Task: estimate the r2SCAN result for a neutral As interstitial in zinc-blende InAs (F-43m) (32-atom cell).
Answer: total magnetic moment per cell 0.926 μ_B and largest local magnetic moment (spin contribution) 0.152 μ_B

Q: What does r2SCAN give for a neutral vacant Si site in trigonal Ge3Si (#156) (36-atom cell) (remark: doubtful)?
A: The total magnetic moment per cell is 0.242 μ_B and the largest local magnetic moment (spin contribution) is 0.042 μ_B.

Q: What does PBEsol give for a neutral Ge vacancy in alpha-quartz GeO2 (P3221) (27-atom cell)?
A: The total magnetic moment per cell is 4 μ_B.

Task: estimate the PBE result for N on the O site in rhombohedral lithium bismuthate (#167) (8.33% N).
Answer: total magnetic moment per cell 1 μ_B and largest local magnetic moment (spin contribution) 0.652 μ_B

Task: estimate the optB86b-vdW+U result for Br on the I site (next to 3 Mn) in rhombohedral PbMnI4 (#166) (1 in 16).
Answer: total magnetic moment per cell 20 μ_B and largest local magnetic moment (spin contribution) 4.622 μ_B

Q: What does PBE+D3(BJ) give for In on the Mo site (next to 6 Se) in trigonal Mo2Se3Te (#156) (1 in 8) (remark: doubtful: the moment doesn't fit the electron count, so bands are partly filled on this k-mesh)?
A: The total magnetic moment per cell is 0.643 μ_B and the largest local magnetic moment (spin contribution) is 0.124 μ_B.

Q: What does PBE give for a neutral vacant Zn site (next to 4 S) in trigonal Cd3MgZn2S4Se2 (#156) (36-atom cell) (remark: doubtful: the moment doesn't fit the electron count, so bands are partly filled on this k-mesh)?
A: The total magnetic moment per cell is 1.542 μ_B and the largest local magnetic moment (spin contribution) is 0.230 μ_B.

Task: estimate the LDA result for Sb substituting for Sn (site 4 of 4) in Sn2S3Se (P3m1) (1 in 12) (remark: doubtful).
Answer: total magnetic moment per cell 0.000 μ_B and largest local magnetic moment (spin contribution) 0.000 μ_B

Q: What does PBEsol give for a neutral vacant Zr site (site 1 of 3) in triclinic HfZr3S8 (#1) (24-atom cell) (remark: doubtful: the moment doesn't fit the electron count, so bands are partly filled on this k-mesh)?
A: The total magnetic moment per cell is 0.845 μ_B and the largest local magnetic moment (spin contribution) is 0.264 μ_B.

Q: What does PBEsol give for triclinic In3Al6CN8 (#1) (far pair) (remark: doubtful)?
A: The total magnetic moment per cell is 0.253 μ_B and the largest local magnetic moment (spin contribution) is 0.110 μ_B.

Task: estimate the PBE+D3(BJ) result for Bi on the Te site in trigonal In4TeSeS2 (#156) (under -1.5% of biaxial strain in the (0001) plane (on the ordered crystal's own axes), 1 in 4) (remark: doubtful: the moment doesn't fit the electron count, so bands are partly filled on this k-mesh).
Answer: total magnetic moment per cell 0.673 μ_B and largest local magnetic moment (spin contribution) 0.149 μ_B

Q: What does PBE give for Bi on the Si site in hexagonal silicon(IV) oxide (#182) (1 in 12)?
A: The total magnetic moment per cell is 1 μ_B and the largest local magnetic moment (spin contribution) is 0.156 μ_B.